Computed values

Compound  Space group  Case  Method  Workfunction [eV]
intermetallic LaScAgGa  -  (110) slab, about 13 Å thick, with Sn for the outermost Ga  MS-PBEl  3.07
intermetallic Mg5Zn(11-20) slab  P-6m2  9.4 Å film  r2SCAN meta-GGA  3.51
NbIr2Cu  I4/mmm  (100) surface, 7.9 Å film  r2SCAN+SOC  4.63
LiRaAgAs2 (lithium radium silver arsenide)  I-4m2  (100) facet, 6.9 Å film  r2SCAN meta-GGA  2.72